First-principles data

When BaMgZn2 (Amm2, no. 38) is calculated with HSE06 hybrid DFT, the average volume per atom is 28 Å^3/atom. When ordered Ba0.5Sr0.5AlGaO4 (P-3, no. 147) is calculated with MACE-MPA-0 (machine-learned potential), the average volume per atom is 15 Å^3/atom. When FrAgF5 (C2/m, no. 12) is calculated with DFT (PBEsol), the average volume per atom is 19 Å^3/atom. When TaVSi2As2 (P4mm) is calculated with HISS, the average volume per atom is 15 Å^3/atom. When ZrRu3B (Pm-3m, no. 221) is calculated with MS1, the average volume per atom is 14 Å^3/atom. We ran BEEF-vdW on Sn3PtS4Se2Te2 (P1, no. 1) (remark: doubtful: it relaxed to a cell whose proportions differ from the given one's by over 8%) and found that its average volume per atom is 28 Å^3/atom. We ran rVV10 on NaH2I (P2_1/m, no. 11) and found that its average volume per atom is 23 Å^3/atom. We ran r2SCAN meta-GGA on BaAg2SiSe4 (I222, no. 23) and found that its average volume per atom is 26 Å^3/atom. When half-Heusler MgPdSb (F-43m, no. 216) is calculated with r2SCAN+SOC, the average volume per atom is 21 Å^3/atom. We ran r2SCAN meta-GGA on In3AsSb2 (P3m1, no. 156) and found that its average volume per atom is 33 Å^3/atom. We ran PET-OMAD-S (machine-learned potential) on BaGe2Te3 (P-3m1) and found that its average volume per atom is 31 Å^3/atom. When Ru2IrSi3 (P4/mmm) is calculated with MACE-MPA-0 (machine-learned potential), the average volume per atom is 13 Å^3/atom. When AgCuIn2Te4 (I-4, no. 82) (pressurized to 4 GPa) is calculated with r2SCAN+SOC, the average volume per atom is 30 Å^3/atom. We ran PET-OMat-S (machine-learned potential) on HfTaAsP (P6_3mc, no. 186) and found that its average volume per atom is 18 Å^3/atom. When Ga2AlPAs2 (I-4m2, no. 119) ((001) plane strained biaxially by +1.6%) is calculated with DFT (PBEsol), the average volume per atom is 22 Å^3/atom. We ran DFT (PBEsol) on CdAg2TiS4 (I-4) and found that its average volume per atom is 22 Å^3/atom. We ran DFT (PBEsol) on SrCuBr4 (I4/mcm) (remark: doubtful) and found that its average volume per atom is 28 Å^3/atom. When Zn3CdO4 (Pmmm) is calculated with DFT (PBEsol), the average volume per atom is 11 Å^3/atom. When Hg3NI3 (Pm) is calculated with r2SCAN meta-GGA, the average volume per atom is 32 Å^3/atom. We ran SevenNet-0 (machine-learned potential) on LaPdMnGe2 (I-4m2, no. 119) ((110) plane strained biaxially by -1%) and found that its average volume per atom is 19 Å^3/atom. We ran DFT (PBEsol) on KLaGeF6 (P3, no. 143) and found that its average volume per atom is 15 Å^3/atom. When MnNi3S4 (P-43m) is calculated with PET-OMat-S (machine-learned potential), the average volume per atom is 17 Å^3/atom. We ran r2SCAN meta-GGA on FeRhF6 (R-3, no. 148) and found that its average volume per atom is 12 Å^3/atom. We ran DFT (PBEsol) on FrRbCuAgTe2 (C2/m, no. 12) and found that its average volume per atom is 33 Å^3/atom.